We ran r²SCAN + SOC on n-type conduction in maricite-type AgMgO4V and found that its thermopower S with 1e+18 carriers/cm³ at 600 K is -794 μV/K, its thermopower S with 1e+19 carriers/cm³ at 600 K is -596 μV/K, its thermopower S with 1e+20 carriers/cm³ at 600 K is -400 μV/K and its thermopower S with 1e+21 carriers/cm³ at 600 K is -216 μV/K.

When free holes in BaN3Ni (C2/m) is calculated with HSE06 + SOC, the thermopower S with 1e+18 carriers/cm³ at 600 K is 747 μV/K, the thermopower S with 1e+19 carriers/cm³ at 600 K is 548 μV/K, the thermopower S with 1e+20 carriers/cm³ at 600 K is 351 μV/K and the thermopower S with 1e+21 carriers/cm³ at 600 K is 160 μV/K.

We ran r²SCAN + SOC on n-type conduction in BaSn2 (P-3m1) (remark: The undoped crystal's own electrons and holes change the coefficient by 10 μV/K or more up to 10²⁰ per cm³ at 300 K, up to 10²⁰ at 600 K and up to 10²⁰ at 900 K, and the second set's often at heavier doping and lower temperature too. Those values, of which some even have their sign reversed, hang on the overlap, and on giving electrons and holes the same relaxation time. r2SCAN can close a real gap. HSE06 gives these bands no gap) and found that its thermopower S with 1e+18 carriers/cm³ at 600 K is 17 μV/K, its thermopower S with 1e+19 carriers/cm³ at 600 K is 2 μV/K, its thermopower S with 1e+20 carriers/cm³ at 600 K is -119 μV/K and its thermopower S with 1e+21 carriers/cm³ at 600 K is -81 μV/K.

When n-type conduction in AgSSb (Pnma) is calculated with r²SCAN + SOC (remark: The undoped crystal's own electrons and holes change the coefficient by 10 μV/K or more up to 10¹⁸ per cm³ at 300 K, up to 10¹⁹ at 600 K and up to 10²⁰ at 900 K, and the second set's often at heavier doping and lower temperature too. Those values hang on the gap, and on giving electrons and holes the same relaxation time. r2SCAN usually makes a gap too narrow. HSE06 gives these bands a gap of 0.70 eV), the thermopower S with 1e+18 carriers/cm³ at 600 K is -101 μV/K, the thermopower S with 1e+19 carriers/cm³ at 600 K is -290 μV/K, the thermopower S with 1e+20 carriers/cm³ at 600 K is -199 μV/K and the thermopower S with 1e+21 carriers/cm³ at 600 K is -48 μV/K.

We ran HSE06 + SOC on n-type conduction in cubic O3PbTi (Pm-3m) and found that its thermopower S with 1e+18 carriers/cm³ at 600 K is -741 μV/K, its thermopower S with 1e+19 carriers/cm³ at 600 K is -543 μV/K, its thermopower S with 1e+20 carriers/cm³ at 600 K is -345 μV/K and its thermopower S with 1e+21 carriers/cm³ at 600 K is -150 μV/K.

We ran r²SCAN + SOC on free holes in CdIn4P4S (R3m) (remark: The undoped crystal's own electrons and holes change the coefficient by 10 μV/K or more up to 10¹⁸ per cm³ at 900 K, and the second set's often at heavier doping and lower temperature too. Those values hang on the gap, and on giving electrons and holes the same relaxation time. r2SCAN usually makes a gap too narrow. HSE06 gives these bands a gap of 1.28 eV) and found that its thermopower S with 1e+18 carriers/cm³ at 600 K is 573 μV/K, its thermopower S with 1e+19 carriers/cm³ at 600 K is 377 μV/K, its thermopower S with 1e+20 carriers/cm³ at 600 K is 190 μV/K and its thermopower S with 1e+21 carriers/cm³ at 600 K is 66 μV/K.

When free holes in F6SnTi (C2/c) is calculated with r²SCAN + SOC, the thermopower S with 1e+18 carriers/cm³ at 600 K is 726 μV/K, the thermopower S with 1e+19 carriers/cm³ at 600 K is 527 μV/K, the thermopower S with 1e+20 carriers/cm³ at 600 K is 331 μV/K and the thermopower S with 1e+21 carriers/cm³ at 600 K is 144 μV/K.

We ran r²SCAN + SOC on free holes in vimsite (B2CaH4O6) and found that its thermopower S with 1e+18 carriers/cm³ at 600 K is 797 μV/K, its thermopower S with 1e+19 carriers/cm³ at 600 K is 598 μV/K, its thermopower S with 1e+20 carriers/cm³ at 600 K is 400 μV/K and its thermopower S with 1e+21 carriers/cm³ at 600 K is 206 μV/K.

When free holes in LaPPd (P63/mmc) is calculated with HSE06 + SOC, the thermopower S with 1e+18 carriers/cm³ at 600 K is -9 μV/K, the thermopower S with 1e+19 carriers/cm³ at 600 K is -8 μV/K, the thermopower S with 1e+20 carriers/cm³ at 600 K is -5 μV/K and the thermopower S with 1e+21 carriers/cm³ at 600 K is 25 μV/K.

When free holes in AuBaFTe (P4/nmm) is calculated with HSE06 + SOC, the thermopower S with 1e+18 carriers/cm³ at 600 K is 560 μV/K, the thermopower S with 1e+19 carriers/cm³ at 600 K is 363 μV/K, the thermopower S with 1e+20 carriers/cm³ at 600 K is 174 μV/K and the thermopower S with 1e+21 carriers/cm³ at 600 K is 65 μV/K.

When holes in rock-salt LaSb (Fm-3m) is calculated with HSE06 + SOC, the thermopower S with 1e+18 carriers/cm³ at 600 K is -20 μV/K, the thermopower S with 1e+19 carriers/cm³ at 600 K is -20 μV/K, the thermopower S with 1e+20 carriers/cm³ at 600 K is -14 μV/K and the thermopower S with 1e+21 carriers/cm³ at 600 K is 51 μV/K.

We ran r²SCAN + SOC on n-type conduction in S4Sn5Te (C2/m) (remark: The undoped crystal's own electrons and holes change the coefficient by 10 μV/K or more up to 10¹⁹ per cm³ at 300 K, up to 10²⁰ at 600 K and up to 10²⁰ at 900 K, and the second set's often at heavier doping and lower temperature too. Those values, of which some even have their sign reversed, hang on the gap, and on giving electrons and holes the same relaxation time. r2SCAN can close a real gap. HSE06 gives these bands no gap) and found that its thermopower S with 1e+18 carriers/cm³ at 600 K is -11 μV/K, its thermopower S with 1e+19 carriers/cm³ at 600 K is -75 μV/K, its thermopower S with 1e+20 carriers/cm³ at 600 K is -146 μV/K and its thermopower S with 1e+21 carriers/cm³ at 600 K is -61 μV/K.